Calculated properties

| Formula | Symmetry | Case | Method | Remark | E_vac − E_VBM [eV] |
|---|---|---|---|---|---|
| 3C-SiC | F-43m | (110) surface, 13.9 Å film, hydrogen-capped | HSE06@PBE | - | 5.65 |
| CoNiBr4 | C2/m | two-dimensional crystal, 1 layer thick | rev-vdW-DF2 | doubtful: the cells may be in different spin or electronic states, so their differences needn't come from the stated change | 5.97 |
| SrSbBr (100) surface | Fdd2 | t_film = 4.9 Å | PBE0@PBE | doubtful: the cells may differ in a second way, such as a distortion that only some of them made, so their differences needn't come from the stated change | 4.69 |
| SnGeO4 (010) surface | Cmmm | t_film = 10.0 Å | PBEsol | - | 7.23 |
| Sn2STe | R-3m | (11-20) surface, 8.5 Å film | PBEsol | - | 4.53 |
| In3P2Sb | Imm2 | (010) surface, 12.9 Å film | PBE | - | 4.60 |
| boron nitride (BN) | P-6m2 | two-dimensional crystal, 3-layer slab | PBEsol | - | 5.85 |
| SnPt2Se6 | C2/m | two-dimensional crystal, 1 layer thick | PBE | - | 5.39 |
| Al3PAsSb (11-20) surface | P3m1 | t_film = 6.2 Å | HSE06+D3(BJ) | - | 5.56 |
| ferroelectric orthorhombic hafnium(IV) oxide (100) surface | - | t_film = 10.4 Å | PBEsol | - | 7.18 |
| BiSb3Se3Te3 | Cm | two-dimensional crystal, 2-layer slab | PBE0@PBE | - | 5.47 |
| WSeTe | P-3m1 | two-dimensional crystal, 4-layer slab | r²SCAN | - | 3.59 |